Computed values

| crystal | case | functional | remark | result |
|---|---|---|---|---|
| a-InZnO (In:Zn = 1:1) | O atom (bonded to 2 In and 1 Zn; 2.69 Å from the defect) at an O vacancy holding one H (charge +1; as H on metal; the missing O was bonded to 2 In and 1 Zn; nearest metals Zn at 1.9 Å, In at 1.9 Å, In at 2.1 Å, Zn at 3.4 Å and Zn at 3.5 Å) | LAK on r²SCAN geometries | such values missed their lab check; a learned potential made the glass | quadrupole coupling C_Q of ¹⁷O 4.00 MHz |
| amorphous In-Ga-Zn oxide (In:Ga:Zn = 3:1:2) | O atom (bonded to 2 In and 2 Zn; 2.48 Å from the defect) at an O vacancy holding one H (charge -1; as H on metal; the missing O was bonded to 2 In, 1 Ga and 1 Zn; nearest metals Ga at 1.9 Å, Zn at 1.9 Å, In at 2.1 Å, In at 2.3 Å and In at 3.7 Å) | HSE06 on r²SCAN geometries | such values missed their lab check; a learned potential made the glass; metals trap two of the electrons, and in HSE06 such forms are almost never as stable as charge +1 | quadrupole coupling C_Q of ¹⁷O -2.59 MHz |
| amorphous phase of InGaZnO4 (3 K/ps quench) | O atom (bonded to 1 In and 3 Ga at 1.85 to 2.49 Å), quenched structure 4, no defects | r²SCAN with semicore states | such values missed their lab check; a learned potential made the glass | quadrupole coupling C_Q of ¹⁷O 3.57 MHz |
| amorphous In-Ga-Zn oxide (In:Ga:Zn = 2:1:1) | O atom (bonded to 1 In, 1 Ga and 1 Zn; 2.59 Å from the defect) at interstitial H (charge -1; as H on metal; nearest metals In at 1.7 Å, In at 2.1 Å, Zn at 2.5 Å, In at 3.2 Å and In at 3.4 Å) | r²SCAN | such values missed their lab check; a learned potential made the glass; usually not the lowest form at this charge; includes a lasting rearrangement of the glass | quadrupole coupling C_Q of ¹⁷O 3.45 MHz; field-gradient asymmetry η 0.14 |
| amorphous In-Ga oxide (In:Ga = 2:1) | O atom (bonded to 4 In at 2.08 to 2.55 Å), defect-free, quenched sample 1 | LAK on r²SCAN geometries | such values missed their lab check; a learned potential made the glass | quadrupole coupling C_Q of ¹⁷O -1.30 MHz |
| amorphous In-Ga-Zn-O (In:Ga:Zn = 2:1:2) | O atom (bonded to 3 In; 3.73 Å from the defect) at interstitial H (charge -1; as a hydroxyl; nearest metals In at 2.6 Å, In at 2.6 Å, Zn at 2.7 Å, Zn at 2.8 Å and Zn at 3.0 Å) | LAK on r²SCAN geometries | such values missed their lab check; a learned potential made the glass; it may ionize in a larger cell; metals trap two of the electrons, and in HSE06 such forms are almost never as stable as charge +1; includes a lasting rearrangement of the glass | quadrupole coupling C_Q of ¹⁷O 5.63 MHz |
| a-InGaO (In:Ga = 1:2) | O atom (bonded to 1 In and 2 Ga; 3.01 Å from the defect) at an O vacancy (charge 0; the missing O was bonded to 1 In and 2 Ga; nearest metals Ga at 1.6 Å, Ga at 1.8 Å, In at 2.2 Å, Ga at 3.2 Å and Ga at 3.5 Å) | LAK on r²SCAN geometries | such values missed their lab check; a learned potential made the glass | quadrupole coupling C_Q of ¹⁷O 3.76 MHz |
| amorphous In-Ga-Zn-O (In:Ga:Zn = 5:1:3) | O atom (bonded to 1 In, 1 Ga and 2 Zn; 2.86 Å from the defect) at an O vacancy (charge 0; the missing O was bonded to 2 In, 1 Ga and 1 Zn; nearest metals Ga at 1.8 Å, In at 2.1 Å, In at 2.1 Å, Zn at 2.5 Å and Ga at 3.5 Å) | LAK on r²SCAN geometries | such values missed their lab check; a learned potential made the glass | quadrupole coupling C_Q of ¹⁷O -3.04 MHz |
| a-InGaO (In:Ga = 3:1) | O atom (bonded to 2 In and 1 Ga at 1.85 to 2.17 Å), quenched structure 2, no defects | r²SCAN with semicore states | such values missed their lab check; a learned potential made the glass | quadrupole coupling C_Q of ¹⁷O 5.63 MHz |
| amorphous In-Ga-Zn-O (In:Ga:Zn = 1:4:1) | O atom (bonded to 2 In and 2 Ga; 3.55 Å from the defect) at an O vacancy holding two H (charge +2; as one H on metal and a hydroxyl; the missing O was bonded to 3 Ga; nearest metals Ga at 1.8 Å, Ga at 2.4 Å, Ga at 2.8 Å, Ga at 2.9 Å and Ga at 3.1 Å) | HSE06 on r²SCAN geometries | such values missed their lab check; a learned potential made the glass; the sign means little, as η is near 1 | quadrupole coupling C_Q of ¹⁷O -2.21 MHz |
| a-InZnO (In:Zn = 1:3) | O atom (bonded to 3 In and 1 Zn; 3.05 Å from the defect) at an O vacancy holding two H (charge +2; as one H on metal and a hydroxyl; the missing O was bonded to 1 In and 3 Zn; nearest metals Zn at 2.0 Å, Zn at 2.3 Å, Zn at 2.4 Å, In at 2.4 Å and Zn at 3.2 Å) | r²SCAN | such values missed their lab check; a learned potential made the glass | quadrupole coupling C_Q of ¹⁷O 2.87 MHz; field-gradient asymmetry η 0.33 |
| amorphous In-Ga-Zn-O (In:Ga:Zn = 2:2:1) | O atom (bonded to 1 In and 2 Ga; 2.87 Å from the defect) at interstitial H (charge -1; as a hydroxyl; nearest metals Zn at 2.4 Å, In at 2.7 Å, In at 2.8 Å, Ga at 2.9 Å and In at 3.1 Å) | LAK on r²SCAN geometries | such values missed their lab check; a learned potential made the glass; metals trap two of the electrons, and in HSE06 such forms are almost never as stable as charge +1; the sign means little, as η is near 1 | quadrupole coupling C_Q of ¹⁷O 4.64 MHz |
| a-GaZnO (Ga:Zn = 1:1) | O atom (bonded to 2 Ga and 2 Zn; 3.81 Å from the defect) at interstitial H (charge +1; as a hydroxyl; nearest metals Ga at 2.4 Å, Ga at 2.6 Å, Zn at 2.6 Å, Zn at 2.6 Å and Zn at 2.6 Å) | LAK on r²SCAN geometries | such values missed their lab check; a learned potential made the glass; includes a lasting rearrangement of the glass | quadrupole coupling C_Q of ¹⁷O 2.53 MHz |
| amorphous In-Ga-Zn-O (In:Ga:Zn = 4:1:1) | O atom (bonded to 3 In at 2.09 to 2.16 Å), quenched structure 1, no defects | HSE06 on r²SCAN geometries | such values missed their lab check; a learned potential made the glass | quadrupole coupling C_Q of ¹⁷O 2.79 MHz |